First-principles data

uncovered (0001) face of cobalt, surface Co atom (bonded to 9 Co, and to S of the adsorbate; level with the adsorbate-free surface's top heavy atom) beside reacted thiophene (rearranged), θ = 1.19 nm⁻² by PBEsol ΔSCF on r2SCAN+rVV10 geometries (remark: its lab check passed, but had no case like this; its calibration, in a metal, may not carry over; other products may be lower; about the mean of a spin-split line) -> Co 2p3/2 XPS peak position on a Fermi-referenced binding-energy scale calibrated with one measured line 778.29 eV
adsorbate-free CoSi2(111) cut to expose an intact Si-Co-Si sandwich layer, surface Co atom (bonded to 7 Si, and to Cl of the adsorbate; 0.5 Å below the adsorbate-free surface's top heavy atom) beside reacted WCl5 (split into Cl2W (on Co and Si), 2 × Cl (on Si) and Cl (on Co and Si)), θ = 0.91 nm⁻² by PBEsol ΔSCF on r2SCAN+rVV10 geometries (remark: its lab check passed, but had no case like this; its calibration, in a metal, may not carry over; other products may be lower) -> Co 2p3/2 XPS peak position on a Fermi-referenced binding-energy scale calibrated with one measured line 778.40 eV
pristine RuAl(110), Co atom (in C10H8Co; bonded to 10 C, and to Ru of the surface) of reacted CoCp2 (split into C10H8Co (on Ru) and 2 × H (on Ru)), θ = 1.00 nm⁻² by r2SCAN ΔSCF on r2SCAN+rVV10 geometries (remark: its lab check passed, but had no case like this; its calibration, in a metal, may not carry over; other products may be lower; less sure for a transition metal in a compound) -> Co 2p3/2 XPS peak position on a Fermi-referenced binding-energy scale calibrated with one measured line 779.28 eV
clean (0001) face of Al2O3 in the alpha phase, Co atom (bonded to 7 C) of intact adsorbed CoCp(CO)2, θ = 0.73 nm⁻² by PBEsol ΔSCF on r2SCAN+rVV10 geometries (remark: its lab check passed, but had no case like this; its calibration, in a metal, may not carry over; less sure, as electrons probably drifted into a level that the hole pulls down; less sure for a transition metal in a compound) -> Co 2p3/2 core ionization energy (relative to the vacuum level of the surface with no adsorbate, calibrated using one experimental peak) 786.95 eV
bare Rh(111), Co atom (in C2CoNO3; bonded to N and 2 C, and to 3 Rh of the surface) of reacted Co(CO)3(NO) (split into C2CoNO3 (on Rh) and CO (on Rh)), coverage 1.01 per nm² by r2SCAN ΔSCF on r2SCAN+rVV10 geometries (remark: its lab check passed, but had no case like this; its calibration, in a metal, may not carry over; other products may be lower; less sure for a transition metal in a compound) -> Co 2p3/2 XPS peak position on a Fermi-referenced binding-energy scale calibrated with one measured line 779.05 eV
uncovered (111) face of iridium, Co atom (in C6H5CoO; bonded to 6 C, and to 3 Ir of the surface) of the adsorbed product of the step CoCp(CO)2 → Co(C5H5)(CO)* + CO*, θ = 0.98 nm⁻² by r2SCAN ΔSCF on r2SCAN+rVV10 geometries (remark: its lab check passed, but had no case like this; its calibration, in a metal, may not carry over; the product may have lower forms; less sure for a transition metal in a compound) -> Co 2p3/2 XPS peak position on a Fermi-referenced binding-energy scale calibrated with one measured line 778.69 eV